{"compound": "Zn-Ag-In-Al compound ZnAgIn2Al6", "space_group": "Amm2, orthorhombic", "method": "PET-MAD-S 1.6 (machine-learned potential)", "atomic volume [A^3/atom]": 19.3}
{"compound": "Ba-Ag compound BaAg2", "space_group": "P6/mmm, hexagonal", "method": "HSE06", "density of electronic states g(E) within roughly 0.4 eV on either side of the Fermi level [states/eV per atom]": 0.379}
{"compound": "Cd5S3Se2", "space_group": "R3m", "method": "GW (G₀W₀@PBEsol)", "theoretical bandgap [eV]": 1.34}
{"compound": "calcium magnesium bismuth hydride CaMgBiH", "space_group": "P4/nmm, tetragonal", "method": "r²SCAN", "mh* (harmonic average over directions) [m0]": 0.244}
{"compound": "titanium vanadium carbide TiV2C2", "space_group": "R-3m, rhombohedral", "method": "HSE06", "density of electronic states g(E) within roughly 0.2 eV on either side of the Fermi level [states/eV per atom]": 0.224}
{"compound": "Mg2Cd2Se3S", "space_group": "P1, triclinic", "method": "PBEsol", "theoretical bandgap [eV]": 1.36}
{"compound": "CdGeP2 (cadmium germanium phosphide)", "space_group": "P-4m2, tetragonal", "system": "lattice parameters set to ZnGeP2 values", "method": "vdW-DF-cx", "density of electronic states g(E) within roughly 0.2 eV on either side of the Fermi level [states/eV per atom]": 0.035}
{"compound": "hafnium niobium carbide Hf2NbC3", "space_group": "P-3m1, trigonal", "method": "AM05", "theoretical bandgap [eV]": 0.00}
{"compound": "L12 Mn3Ge", "space_group": "Pm-3m, cubic", "system": "-1.2% uniaxial strain parallel to [001]", "method": "PBEsol", "magnetization M [μB/atom]": 1.25, "lab value": "unstrained Mn3Ge (D0_22, I4/mmm): saturation moment per atom 0.23 μB (298 K, composition Mn3.4Ge)"}
{"compound": "lanthanum rhodium germanide La2Rh3Ge", "space_group": "R-3m, rhombohedral", "system": "under biaxial strain of -3% in the (0001) plane", "method": "vdW-DF3-opt2", "atomic volume [A^3/atom]": 18.2}
{"compound": "calcium tin lead telluride Ca3Sn2PbTe6", "space_group": "C2/m, monoclinic", "system": "+1% equibiaxial strain in (001), other strain components zero", "method": "r²SCAN", "remark": "without LO-TO splitting", "maximum zone-center phonon frequency (no LO-TO splitting) [1/cm]": 159}
{"compound": "Ba2Mn2FeCoP4", "space_group": "C222", "method": "HSEsol+SOC", "density of electronic states g(E) within roughly 0.2 eV on either side of the Fermi level [states/eV per atom]": 0.405}